- tetragonal F2 Fe1 O1 Tl1(100) surface in #123: r2SCAN+U VBM depth below vacuum 5.81 eV
- hexagonal B4 Se1 Zr3(0001) surface in #187: r²SCAN WF 5.13 eV
- tetragonal AgBr (silver(I) bromide) in #129: r2SCAN+rVV10 ΔHf -0.39 eV atom⁻¹ [expt.: AgBr (Fm-3m): formation enthalpy = -99.5 kJ/mol (298 K)]
- trigonal Ga3 In4 N7 in #144, temperature: 300: Boltzmann equation in PET-MAD, on a structure that the potential relaxed and DFT didn't fractional contribution of the wave-like channel to κph at room temperature from the BTE using a machine-learning potential (MLP) 1.67 %, relative contribution of four-phonon processes to the scattering of heat-carrying modes at room temperature, from the Boltzmann transport equation with a machine-learned potential 3.8 %, phonon mean free path at which the normalized cumulative κL reaches 0.5 (BTE with an MLFF, T = 300 K) 264.3 nm, lattice thermal conductivity along the a axis at room temperature from the Boltzmann transport equation with a machine learning interatomic potential 26.95 W/mK, κ_lat along the b axis at room temperature from the phonon Boltzmann equation with a machine-learned potential 26.95 W/mK, c-axis lattice thermal conductivity at room temperature from the Boltzmann transport equation with a machine-learned potential 36.80 W/mK
- defect chalcopyrite HgIn2Te4: r2SCAN+rVV10 net spin moment 0.00 μB/atom
- monoclinic Al4 Be1 Sb4 Te4 Zn3 in #6: HSE06 calculated lowest direct bandgap 1.88 eV
- K5(O2)Br3 in C2/m: BSE on r2SCAN O K-edge linear dichroism 16.16 Mb, Bethe-Salpeter exciton binding energy Eb of the first O 1s absorption peak 3.2 eV
- LiGaGe2N4 in I-42m: Slack's formula on r2SCAN's elastic constants κ_lat at room temperature from Slack's equation 25.5 W/mK
- Mg2PbAs2 in P-3m1, temperature: 300: r2SCAN+rVV10 c-axis phonon thermal conductivity κph at room temperature (Boltzmann transport equation, r²SCAN meta-GGA) 1.11 W/mK
- dimorphite (tetraarsenic trisulfide) in #62: r2SCAN+rVV10 mass density 3.55 g/cm3, energy above the convex hull of competing phases 16 meV/atom, cohesive energy (E_coh) 3.19 eV atom⁻¹ [expt.: density = 3.55 g/cm³ (α-dimorphite, directly measured density)]
- orthorhombic Mg1 Sb1 in #61: r2SCAN+rVV10 net spin moment 0.00 μB/atom
- monoclinic Ba3 Ge2 N6 Sr2 in #15: HSE06 calculated band gap 2.46 eV